*NH3 → *NH2 + *H on PF3*-precovered Ru(0001), 2.9 PF3* nm⁻², slab cell with a surface area of 1.02 nm² by r2SCAN+rVV10//rev-vdW-DF2 (remark: the same calculation in rev-vdW-DF2 missed its lab check on clean surfaces' barriers) → transition-state energy relative to the adsorbed reactant 1.29 eV, reverse E_a relative to isolated adsorbed products 1.37 eV, ΔE_a,app (covered − clean), with gas-phase reference states -0.11 eV